r2SCAN+rVV10 gives Ta substituting for Hf in CdI2-type HfS₂ a shortest Ta–S bond length, q = 0 of 2.46 angstrom, an off-centre displacement of the Ta atom at charge 0 of 0.00 angstrom, a shortest Ta–S bond length, q = -1 of 2.50 angstrom and an off-centre displacement of the Ta atom at charge -1 of 0.00 angstrom.